First-principles data

| compound | space group | functional | remark | formation energy from the elements [eV atom⁻¹] |
|---|---|---|---|---|
| MgSiCo2 | Fm-3m, cubic | LAK | - | -0.07 |
| Sn3SSe2Te3 | P3m1 | LDA | doubtful: it includes the strain energy of another functional's geometry | -0.19 |
| Ag3Ir4 | I4/mmm, tetragonal | LDA | doubtful: it includes the strain energy of another functional's geometry | 0.22 |
| Co2LiSi | Fm-3m, cubic | r2SCAN | - | -0.31 |